K2IrCl2Br4 [C2/m]
functional: WC
density of states within about 0.2 eV of the Fermi level: 0.704 states/eV per atom
spin polarisation near the Fermi level: -57.78 %
largest spin moment on one atom: 0.456 μB

ordered Y3As0.5Sb0.5Bi2 [C2]
functional: DFT (r2SCAN)
density: 7.199 g/cm³
mean distance to the nearest neighbour: 3.042 Å
lattice constant a: 7.632 Å
lattice constant b: 13.19 Å
lattice constant c: 7.611 Å
β of the conventional cell: 109.4 °

CoPtSi [P4/nmm]
functional: hybrid DFT (HSE06)
theoretical band gap: 0.00 eV

HfRh6SiP3 [P-6], neutral Rh vacancy (11-fold site), 33-atom supercell, elemental reference states
functional: hybrid DFT (HSE06)
remark: doubtful: it includes the strain energy of another functional's geometry
formation energy: 2.36 eV

Y2IrPt3Al4 intermetallic [P-4m2], neutral Al vacancy (site 2 of 3), 40-atom supercell, elemental reference states
functional: PET-OMAD-S (machine-learned potential)
formation energy: 2.45 eV

strontium platinum hydride (Sr2PtH6) [Cmce], (110) face, 10.2 Å slab
functional: hybrid DFT (HSE06)
theoretical smallest direct gap: 2.874 eV

Heusler NbRu2Al, vanadium dopant on an Al site, site fraction 1/8
functional: rMS-RPBEl
density of states within about 0.4 eV of the Fermi level: 0.142 states/eV per atom
spin polarisation near the Fermi level: 33.83 %
net spin moment of the cell: 1.692 μB
largest spin moment on one atom: 1.337 μB

Na2CN2 [C2/m]
functional: PET-MAD-S 1.6 (machine-learned potential)
formation energy: -0.62 eV per atom

mercury selenide (HgSe) [Pmn21], (110) face, 7.8 Å slab
functional: DFT-PBEsol
remark: doubtful: the cells may differ in a second way, such as a distortion that only some of them made, so their differences needn't come from the stated change
surface energy: 0.05 J/m²

ordered In0.25Ga0.25Al0.5N [C2/m], neutral N vacancy (next to 3 Al, 2 Ga and 1 In), 32-atom supercell, elemental reference states
functional: MACE-MPA-0 (machine-learned potential)
formation energy: 2.43 eV

Mg2LaZn2 [I4/mmm]
functional: DFT-PBEsol
volume: 22.3 Å³ per atom

MgSc3Ru2 [P4/mmm], (110) surface, 9.1 Å film
functional: hybrid DFT (HSE06)
remark: doubtful: it includes the strain energy of another functional's geometry
surface energy: 1.76 J/m²

Ga5N2Sb3 [Cm]
functional: DFT-PBEsol
theoretical band gap: 0.00 eV

La3Mn2N5 [Immm], (100) surface, 7.2 Å film
functional: PET-OMat-S (machine-learned potential)
remark: not the ground state
surface energy: 1.25 J/m²

IrNi4Zn5 intermetallic [P4/mmm], (110) face, 6.2 Å slab
functional: BEEF-vdW
work function: 4.99 eV

potassium aluminum niobium oxide (KAl2NbO6) [C2/c], (001) face, 11.3 Å slab
functional: MACE-MPA-0+D3(BJ) (machine-learned potential)
surface energy: 1.13 J/m²